At the ωB97M-V/SMD//B3LYP-D4 with no outer waters level, aqueous [Ta(C7H3NO4)(OH)3(H2O)] (pentagonal bipyramidal, singlet, ligand bound by 2 carboxyl O and 1 ring N; ligand, in any protonation state: dipicolinate) shows a lowest Wiberg bond order from Ta to the ligand's carboxyl O of 0.44, a highest Wiberg bond order from Ta to the ligand's carboxyl O of 0.54, a Wiberg bond order from Ta to the ligand's ring N of 0.42, a lowest Wiberg bond order from Ta to hydroxide of 0.87, a highest Wiberg bond order from Ta to hydroxide of 0.91 and a Wiberg bond order from Ta to water of 0.36.